tetragonal Ac1 O1 Pb1 [No. 129]
functional: r2SCAN+rVV10
V/N: 25.9 A^3/atom

L12 TaRh3
functional: DFT-r2SCAN
bare intraband plasma frequency ħω_p: 5.64 eV
lowest plasmon energy ħω_pl: 10.10 eV
solar absorptance at zero transmittance: 40 %
daylight transmission at 10 nm thickness: 10 %
avg. Im ε_inter for λ from 800 to 2500 nm: 29

YInSeS [P-6m2]
functional: r2SCAN+rVV10
avg. Bader charge (Y): 1.97 e
avg. Bader charge (In): 0.67 e
avg. Bader charge (Se): -1.28 e
avg. Bader charge (S): -1.36 e

K4ScNp3O12 [C2/m], 237Np Mössbauer spectrum
functional: DFT-r2SCAN
average isomer shift relative to NpAl2: -54 mm/s

tetragonal Np1 O6 Y2 [No. 136]
functional: DFT-HSE06
theoretical minimum direct band gap: 3.72 eV

tetragonal Ga1 Pd1 V2 [No. 123]
functional: DFT-r2SCAN
real relative permittivity (n² − k²) at 633 nm: 7.7
ε″(633 nm): 20

tetragonal Hf1 Pd5 Zn4 [No. 123]
functional: DFT-r2SCAN
color coordinate L*: 79
redness (a*): 5
CIELAB b*: 9
C*: 11

monoclinic Cl2 Co2 O3 Se1 [No. 11]
functional: r2SCAN+U+rVV10 shifted to the HSE06 gap
n_∞: 1.95
ε_∞: 3.79
n(589 nm): 1.99
long-wavelength refractive-index anisotropy: 0.103
birefringence (λ = 589 nm): 0.112
Abbe no.: 28